Calculated properties

Within SevenNet-l3i5 (machine-learned potential), rhombohedral MgZnSn2O6 (space group R3) is found to have an isotropic shear modulus μ (Hill approximation) of 56.43 GPa, an isotropic Young's modulus in the Voigt–Reuss–Hill (VRH) scheme of 149.4 GPa, an elastic constant C11 of 264.6 GPa, an elastic constant C12 of 122.7 GPa, an elastic constant C13 of 79.08 GPa and an elastic constant C33 of 202.5 GPa.
TiWMoAl (space group F-43m) was studied in PET-OMat-S (machine-learned potential), where its isotropic shear modulus μ (Hill approximation) equals 49.60 GPa, its isotropic Young's modulus in the Voigt–Reuss–Hill (VRH) scheme equals 136.9 GPa, its elastic constant C11 equals 213.6 GPa, its elastic constant C12 equals 177.7 GPa, its elastic constant C44 equals 94.94 GPa and its Poisson's ratio from the Hill-averaged bulk and shear moduli equals 0.380.
trigonal GeBrI (space group P3m1) was studied in optB88-vdW, where its isotropic shear modulus μ (Hill approximation) equals 9.97 GPa, its isotropic Young's modulus in the Voigt–Reuss–Hill (VRH) scheme equals 25.49 GPa, its elastic constant C11 equals 42.83 GPa, its elastic constant C12 equals 12.78 GPa and its elastic constant C13 equals 10.82 GPa.
tetragonal MgZn3Sb2S (space group P4/mmm) was studied in PET-MAD-S 1.6 (machine-learned potential), where its isotropic shear modulus μ (Hill approximation) equals 20.77 GPa, its isotropic Young's modulus in the Voigt–Reuss–Hill (VRH) scheme equals 55.12 GPa, its elastic constant C11 equals 86.58 GPa, its elastic constant C12 equals 38.75 GPa, its elastic constant C13 equals 22.85 GPa and its elastic constant C33 equals 139.4 GPa.
Within PET-OMAD-S (machine-learned potential), 2H-SiGe is found to have an isotropic shear modulus μ (Hill approximation) of 47.15 GPa, an isotropic Young's modulus in the Voigt–Reuss–Hill (VRH) scheme of 117.5 GPa and a total-energy difference E − E_Imm2 of 4.47 meV/atom.
Within DFT (r2SCAN), tetragonal Gd2O3 (space group P-4m2) is found to have an isotropic shear modulus μ (Hill approximation) of 46.39 GPa, an isotropic Young's modulus in the Voigt–Reuss–Hill (VRH) scheme of 122.4 GPa, an elastic constant C11 of 191.2 GPa, an elastic constant C12 of 99.04 GPa, an elastic constant C13 of 58.23 GPa and an elastic constant C33 of 201.6 GPa. When Gd2O3 (monoclinic, C2/m) is measured, the shear modulus is 58 GPa (polycrystal, 293 K, zero porosity, read from graph). When Gd2O3 (phase not stated) is measured, the Young's modulus is 124 GPa (ceramic, containing about 2% Tb, sintered at 1500 C).
hexagonal InP (space group P63/mmc) was studied in GFN1-xTB (tight binding), where its isotropic shear modulus μ (Hill approximation) equals 41.12 GPa, its isotropic Young's modulus in the Voigt–Reuss–Hill (VRH) scheme equals 107.3 GPa, its energy difference ΔE with respect to the zincblende phase equals 110.7 meV/atom, its Poisson's ratio from the Hill-averaged bulk and shear moduli equals 0.304, its longitudinal sound velocity v_l (polycrystalline) equals 4.988 km s⁻¹ and its isotropic aggregate V_S equals 2.645 km s⁻¹. As measured, InP (F-43m) has a Young's modulus of 86 GPa, a Poisson's ratio of 0.36, a longitudinal speed of sound of 4.99 km/s and a transverse speed of sound of 3.1 km/s. As measured, InP (zincblende, F-43m) has a shear modulus of 36.5 GPa (isotropic polycrystal average).
B2 CuPd (space group Pm-3m) was studied in PET-OMAD-S (machine-learned potential), where its isotropic shear modulus μ (Hill approximation) equals 47.60 GPa, its isotropic Young's modulus in the Voigt–Reuss–Hill (VRH) scheme equals 130.5 GPa, its elastic constant C11 equals 184.9 GPa, its elastic constant C12 equals 159.4 GPa, its elastic constant C44 equals 105.3 GPa and its Poisson's ratio from the Hill-averaged bulk and shear moduli equals 0.370.
rhombohedral Ti4NbN5 (space group R-3m) was studied in GFN1-xTB (tight binding), where its isotropic shear modulus μ (Hill approximation) equals 110.5 GPa, its isotropic Young's modulus in the Voigt–Reuss–Hill (VRH) scheme equals 286.2 GPa, its elastic constant C11 equals 407.4 GPa, its elastic constant C12 equals 160.5 GPa, its elastic constant C13 equals 152.9 GPa and its elastic constant C33 equals 351.2 GPa.
cubic Ga3BAs4 (space group P-43m) was studied in PBEsol+D3, where its isotropic shear modulus μ (Hill approximation) equals 51.62 GPa, its isotropic Young's modulus in the Voigt–Reuss–Hill (VRH) scheme equals 128.1 GPa, its elastic constant C11 equals 131.8 GPa, its elastic constant C12 equals 57.44 GPa and its elastic constant C44 equals 64.31 GPa.
Within DFT (PBEsol), trigonal Ga2AlSb3 (space group P3m1) is found to have an isotropic shear modulus μ (Hill approximation) of 30.34 GPa, an isotropic Young's modulus in the Voigt–Reuss–Hill (VRH) scheme of 76.34 GPa, an elastic constant C11 of 98.68 GPa, an elastic constant C12 of 33.49 GPa and an elastic constant C13 of 26.27 GPa.
Within PET-OMAD-S (machine-learned potential), monoclinic Cs3BrI2 (space group C2/m) is found to have an isotropic shear modulus μ (Hill approximation) of 7.63 GPa and an isotropic Young's modulus in the Voigt–Reuss–Hill (VRH) scheme of 19.13 GPa.
cubic Nb3MoN4 (space group Pm-3m) was studied in DFT (PBE), where its isotropic shear modulus μ (Hill approximation) equals 109.5 GPa, its isotropic Young's modulus in the Voigt–Reuss–Hill (VRH) scheme equals 294.4 GPa, its elastic constant C11 equals 636.4 GPa, its elastic constant C12 equals 152.8 GPa, its elastic constant C44 equals 60.31 GPa and its Poisson's ratio from the Hill-averaged bulk and shear moduli equals 0.344.
Within PET-OMat-S (machine-learned potential), VW2MoSi8 (space group Cmmm) is found to have an isotropic shear modulus μ (Hill approximation) of 152.9 GPa, an isotropic Young's modulus in the Voigt–Reuss–Hill (VRH) scheme of 365.5 GPa, a Poisson's ratio from the Hill-averaged bulk and shear moduli of 0.195, a longitudinal sound velocity v_l (polycrystalline) of 7.294 km s⁻¹, an isotropic aggregate V_S of 4.488 km s⁻¹ and a Debye temperature Θ_D from the average sound velocity of 619.5 K.
Within PET-MAD-S 1.6 (machine-learned potential), TiNbSi4 (space group F222) is found to have an isotropic shear modulus μ (Hill approximation) of 125.9 GPa and an isotropic Young's modulus in the Voigt–Reuss–Hill (VRH) scheme of 294.1 GPa.
Within PET-OMAD-S (machine-learned potential), monoclinic NaBiV2O7 (space group C2) is found to have an isotropic shear modulus μ (Hill approximation) of 20.57 GPa and an isotropic Young's modulus in the Voigt–Reuss–Hill (VRH) scheme of 53.31 GPa.